With DLPNO-CCSD(T)/CBS//B3LYP-D4 plus ωB97M-V/SMD solvation, we obtain for the cleavage of the Si–Si bond in the Si cluster model Si(SiH3)F2-SiH3 by aqueous F⁻ (cluster-continuum, 1 added explicit waters, etchant at 1 M, addition–elimination via an adduct) (remark: this method missed its lab check; no saddle was found, so a constrained structure stands in for it; with so few waters the separated reactants lie too high, so the etchant seems too reactive) a TS3 free energy relative to the reactants at infinite separation (Si-O bond-forming step with H transfer, T = 25 °C) of 10.8 kJ/mol.

Calculations on the aqueous cleavage of the Si-O bond of Si-OH at a corner of the cage Si4O6, whose other corners bear H (a cluster model of SiO2) by water (helped by H3PO4) (plus 3 explicit H2O, etchant conc. 1 M, proceeding associatively) with r²SCAN-D4/SMD//B3LYP-D4 (remark: this method missed its lab check; in ωB97M-V/SMD it lies below a neighboring minimum, so is no barrier from that side) yield a Gibbs free energy change at 25 °C from the separated reactants to the third transition state (2 H transfers) of 35.1 kJ/mol.

Calculations on H3PO4-assisted hydrolysis of the Si–N bond in the SiCN cluster model Si(NH2)3-NHSi(CH3)3 in aqueous solution (plus 3 explicit H2O, etchant conc. 1 M, proceeding associatively) with ωB97M-V/C-PCM//B3LYP-D4 (remark: this method missed its lab check; no saddle was found, so a constrained structure stands in for it) yield a ΔG‡ for Si-N bond cleavage via TS3 measured from the separated reactants at 25 °C of -9.1 kJ/mol.

Calculations on the cleavage of the Si–O bond by HF in water for the Si(OH)F2-OSiH3 cluster model of SiO2 (no extra explicit H2O, [etchant] = 1 M, associative mechanism) with LC-ωPBE-D3(BJ)/SMD//B3LYP-D4 (remark: this method missed its lab check; in ωB97M-V/SMD it lies below a neighboring minimum, so is no barrier from that side) yield a ΔG‡ for Si-O bond cleavage via TS3 measured from the separated reactants at 25 °C of 22.9 kJ/mol.

With ωB97M-V/SMD//B3LYP-D4, we obtain for the aqueous cleavage of the Si-N bond of SiF2-NH in the ring SiF2NH(SiH2NH)3 (a cluster model of silicon nitride) by F⁻ (3 further explicit waters, etchant at 1 mol/L, associative path) (remark: this method missed its lab check) a TS3 free energy referenced to the free reactants (Si-F bond making, 25 °C) of 51.7 kJ/mol, a ΔG(separated reactants → adduct Int4) at 25 °C of 4.2 kJ/mol, a ΔG(TS4) vs. separated reactants (Si–N cleavage, 25 °C) of 18.1 kJ/mol and a G(product complex) − G(separated reactants) at 25 °C of -32.9 kJ/mol.

Calculations on the aqueous-phase attack of the OH⁻ ion that cleaves the Si–N bond of Si(NH2)2(OH)-NHSiH3 (a cluster representing silicon nitride) (plus 6 explicit H2O, etchant conc. 1 M, proceeding associatively) with r²SCAN-D4/SMD//B3LYP-D4 (remark: this method missed its lab check; in ωB97M-V/SMD it lies below a neighboring minimum, so is no barrier from that side) yield a ΔG(separated reactants → H-transfer TS3) at 25 °C of -11.8 kJ/mol.